| Compound | System | Theory | Remark | Result |
|---|---|---|---|---|
| near-interface oxygen vacancy in a-Al2O3/a-InGaZn4O7 | 6.4 Å into the amorphous InGaZn4O7 from interface 1, at a site bonded to 1 Ga + 1 In + 2 Zn | HISS | one site in one model; the glass itself may hold the carrier; not converged with the cell's size; a lower structure may be missing; the same calculation in HSE06 missed its lab check | (+2/0) charge transition level above the a-InGaZn4O7 VBM 2.61 eV |
| near-interface oxygen vacancy in a-HfO2/a-InGaZn4O7 | 5.5 Å into the amorphous InGaZn4O7 from interface 1, at a site bonded to 1 In + 3 Zn | TASK | one site in one model; a metastable level in HSE06; not converged with the cell's size; the same calculation in HSE06 missed its lab check | (+1/0) charge transition level above the a-InGaZn4O7 VBM 1.11 eV |